Calculated properties

GaN(10-10), with one F on each top Ga and one H on each top N, surface Ga atom (bonded to 3 N, and to Cl of the adsorbate; 1.6 Å below the adsorbate-free surface's top heavy atom) beside reacted HfCl4 (turned into Cl4FHf (with F from the slab, on F and Ga)), surface coverage 1.01 nm⁻²; PBEsol ΔSCF on r2SCAN+rVV10 geometries (remark: its lab check passed, but had no case like this; other products may be lower); Ga 2p3/2 relative binding energy (substrate line set to zero) 0.41 eV
clean β-Ga2O3(010) slab, surface Ga atom (bonded to 3 O, and to Cl of the adsorbate; 0.2 Å below the adsorbate-free surface's top heavy atom; one of 2 alike) beside reacted AlCl3 (split into AlCl2 (on Ga and O) and Cl (on Ga)), surface coverage 0.73 nm⁻²; HSE06 ΔSCF on r2SCAN+rVV10 geometries (remark: its lab check passed, but had no case like this; the surface is metastable, as it has a lower form; other products may be lower); Ga 2p3/2 relative binding energy (substrate line set to zero) 0.12 eV